Cd2SSe(11-20) surface (space group P3m1), 4.3-Å-thick slab | PBE+D3(BJ) | specific surface energy: 0.4 J/m^2
TaAl(110) surface (space group P4/mmm), 6.0-Å-thick slab | PBEsol | specific surface energy: 2.3 J/m^2
wurtzite ZnSe (space group P63mc), (10-10) surface, 10.5 Å film | PBEsol+D3(BJ) (remark: doubtful: it includes the strain energy of another functional's geometry) | specific surface energy: 0.7 J/m^2; vs lab value: ZnSe (F-43m): surface energy = 0.6 J/m² ((110) face, fracture energy, fracture experiments)
La2SO6(001) surface (space group C2/c), 12.1-Å-thick slab | PET-OMAD-S (machine-learned potential) | specific surface energy: 0.5 J/m^2
CoNiCu(11-20) surface (space group P3m1), 3.7-Å-thick slab | PBEsol | specific surface energy: 2.5 J/m^2
NiCu3(11-20) surface (space group R-3m), 5.0-Å-thick slab | r²SCAN (remark: doubtful: it includes the strain energy of another functional's geometry) | specific surface energy: 2.0 J/m^2
SiO2 (space group Pna21), (100) surface, 5.1 Å film | PBEsol | specific surface energy: 0.7 J/m^2; vs lab value: SiO2 (phase not stated): mean surface energy = 0.287 J/m² (surface free energy in vacuo)
ZrTaC2(10-10) surface (space group R-3m), 5.6-Å-thick slab | PBEsol | specific surface energy: 3.9 J/m^2
CuO(101) surface (space group P42/mmc), 5.0-Å-thick slab | PET-OMat-S (machine-learned potential) | specific surface energy: 0.5 J/m^2
Mg3SeTe2 (space group P63mc), (10-10) surface, 7.8 Å film | PBE | specific surface energy: 0.3 J/m^2
Mg2SnZnO4(110) surface (space group I4mm), 8.7-Å-thick slab | PBE (remark: doubtful: it includes the strain energy of another functional's geometry) | specific surface energy: 0.2 J/m^2
TiCr2Si6(001) surface (space group C222), 12.7-Å-thick slab | LDA (remark: doubtful: it includes the strain energy of another functional's geometry) | specific surface energy: 2.3 J/m^2
3C-AlN(110) surface, 9.3-Å-thick slab | PBEsol | specific surface energy: 2.4 J/m^2
Ba3LaAs2 (space group Immm), (100) surface, 7.0 Å film | PBEsol | specific surface energy: 0.5 J/m^2
Na6SbBi(11-20) surface (space group P-6m2), 13.6-Å-thick slab | MACE-MPA-0 (machine-learned potential) | specific surface energy: 0.3 J/m^2
Mg4ZnO5(001) surface (space group Immm), 7.5-Å-thick slab | PBE | specific surface energy: 2.2 J/m^2